formula	symmetry	method	remark	formation energy [eV/atom]
Zn4SnSiO8	I-4	GGA-PBE	doubtful: it includes the strain energy of another functional's geometry	-1.6
SnZr₂Te₆	#164	GGA-PBE	doubtful: it includes the strain energy of another functional's geometry	-0.6
AlScO3	P3m1	GGA-PBE	-	-3.1
Zr2S3Te	R-3m	SevenNet-l3i5 (machine-learned potential)	-	-1.3
Na₂Mg₃Te₄	#215	DFT-LDA	-	-0.8
NbZrTi₂Si₄	#6	MACE-MPA-0 (machine-learned potential)	-	-0.8
PbSi₂Ge₃	#21	MACE-MPA-0 (machine-learned potential)	-	0.2
Hg2ClI	I4mm	r2SCAN+D3(BJ)	-	-0.6